At the HSE06 level, a Ga dangling bond (backed by three N) with Ge in place of the Ga near the interface of HfO2 on GaN(0001) (0.7 Å into the GaN from its (0001) gallium-face interface with HfO2 (interface 1)) (remark: one site in one model) shows a net spin moment, q = 0 of 0.00 μ_B, a closest-neighbor bond length of the Ge atom, to N, charge state 0 of 2.039 Å and an atomic charge of Ge in the intrinsic atomic orbital basis, charge state 0 of 0.64 e. At the HSE06 level, V_O near the interface of orthorhombic HfO2 with its (100) face on amorphous SiO2 (3.0 Å deep on the o-HfO2 side of interface 1, site bound to 4 Hf) (remark: one site in one model) shows a net spin moment, q = +2 of 0.00 μ_B and a closest Hf–Hf distance across the vacancy at charge +2 of 3.64 Å. At the r2SCAN+rVV10 level, one C atom on free-standing monolayer 1H-WSe2 with two Se vacancies, one in each face and as close as they can be (at the transition state for passing through) (remark: bonds of the sheet break open) shows a total spin moment Ms of 0.00 μ_B. According to HSE06, a dangling bond on Si bonded to two C and one O, near the interface between SiO2 and the underlying 3C-SiC(001) (0.8 Å into the 3C-SiC from interface 1) (remark: one site in one model) has a net spin moment, q = +1 of 0.00 μ_B, a closest-neighbor bond length of the Si atom, to O, charge state +1 of 1.576 Å and an atomic charge of Si in the intrinsic atomic orbital basis, charge state +1 of 1.42 e. At the HSE06 level, an O vacancy near the interface of orthorhombic Hf0.5Zr0.5O2(100) on amorphous Al2O3 (1.0 Å into the amorphous Al2O3 from interface 2, at a site bonded to 2 Al + 1 Zr) (remark: one site in one model) shows a net spin moment, q = +2 of 0.00 μ_B and a closest Al–Al distance across the vacancy at charge +2 of 3.37 Å. According to HSE06, Sn on Zn's site with added H near the interface of amorphous Al2O3 on ZnO(11-20) (d_int = 2.3 Å (in ZnO, from interface #1)) (remark: one site in one model) has a net spin moment, q = +1 of 0.00 μ_B. According to HSE06, a near-interface V_Ga at HfO2/GaAs(110) (1.1 Å into the GaAs from interface 2, the lower (110) face of GaAs against HfO2, site bonded to 3 As + 1 O) (remark: one site in one model) has a net spin moment, q = -3 of 0.00 μ_B and a shortest O-As distance across the vacancy in charge state -3 of 3.44 Å. At the r2SCAN level, an extra Sr atom in amorphous SiBCN with 8% H (charge 0, mean over cells) (remark: the glass is a bond-switching model; the guest binds to a flaw of the glass in some cells) shows a total spin magnetic moment at the initial NEB endpoint of 0.0 μ_B, a minimum Sr–neighbour separation at the beginning of the migration path of 2.44 Å and an elastic strain energy of the glass network at the start of migration of 2.96 eV. According to HSE06, In on Al's site near the interface of Al2O3 on As-terminated In0.5Ga0.5As(001) (1.3 Å into the amorphous Al2O3 from interface 1, the upper As-terminated (001) face of In0.5Ga0.5As against Al2O3, at a site bonded to 4 O) (remark: one site in one model) has a net spin moment, q = 0 of 0.00 μ_B, a closest-neighbor bond length of the In atom, to O, charge state 0 of 2.081 Å and an atomic charge of In in the intrinsic atomic orbital basis, charge state 0 of 1.07 e. According to HSE06, an N dangling bond (backed by three Si) with S in place of the N near the interface of Si3N4 on Si(111) (within non-crystalline Si3N4, 5.1 Å from interface no. 1) (remark: one site in one model) has a net spin moment, q = 0 of 0.00 μ_B, a closest-neighbor bond length of the S atom, to Si, charge state 0 of 2.142 Å and an atomic charge of S in the intrinsic atomic orbital basis, charge state 0 of -0.26 e. According to HSE06, V_O with added S near the a-ZrO2/a-Al2O3 interface (within non-crystalline Al2O3, 0.1 Å from interface no. 1) (remark: one site in one model; the defect moves or rebonds away from this site) has a net spin moment, q = +5 of 1 μ_B, a closest-neighbor bond length of the S atom, to O, charge state +5 of 1.497 Å, an atomic charge of S in the intrinsic atomic orbital basis, charge state +5 of 1.30 e and a largest local magnetic moment by Hirshfeld analysis, on S, charge state +5 of 0.50 μ_B. At the HSE06 level, an adatom of Ta on free-standing monolayer 2H-WS2 (remark: the same atoms are lower as another defect; such sites, shapes and spins missed their lab check) shows a total magnetic moment (spin only) in charge state +2 of 3 μ_B, a Ta–S bond length to the nearest neighbor (q = +2) of 2.42 Å, a Ta height above the top atomic layer in charge state +2 of 1.56 Å, a Bader charge of the Ta atom in charge state +2 of 1.34 e, a total magnetic moment (spin only) in charge state +1 of 0.0 μ_B and a Ta–S bond length to the nearest neighbor (q = +1) of 2.30 Å. At the HSE06 level, an O vacancy with 2 N in place of 2 O beside it near the interface of SiO2 on the polar faces of GaN (0.7 Å into the amorphous SiO2 from interface 1, the Ga face, (0001), of GaN against SiO2) (remark: one site in one model; the defect moves or rebonds away from this site) shows a net spin moment, q = -1 of 1 μ_B and a largest local magnetic moment by Hirshfeld analysis, on Ga, charge state -1 of 0.50 μ_B. According to HSE06, gallium vacancy near the heterointerface of pseudomorphic Al0.5Ga0.5N grown on GaN(0001) (3.5 Å into the Al0.5Ga0.5N from interface 2, the N-face (000-1) of GaN against Al0.5Ga0.5N, site bonded to 4 N) (remark: one site in one model) has a net spin moment, q = 0 of 3 μ_B, a closest N–N distance across the vacancy at charge 0 of 3.46 Å and a largest local magnetic moment by Hirshfeld analysis, on N, charge state 0 of 0.64 μ_B. According to HSE06, the oxygen vacancy near the interface between Al2O3 and As-terminated GaAs(001) (4.0 Å into amorphous Al2O3 from interface 1, the upper As-terminated GaAs(001) face against Al2O3, site bonded to 3 Al) (remark: one site in one model) has a net spin moment, q = +1 of 1 μ_B, a closest Al–Al distance across the vacancy at charge +1 of 3.18 Å and a largest local magnetic moment by Hirshfeld analysis, on Al, charge state +1 of 0.46 μ_B. At the HSE06 level, a regular Si-Si bond with added 2 F near the interface of SiO2 on relaxed Si0.5Ge0.5(001) (d_int = 0.7 Å (in Si0.5Ge0.5, from interface #2)) (remark: one site in one model) shows a net spin moment, q = 0 of 0.00 μ_B.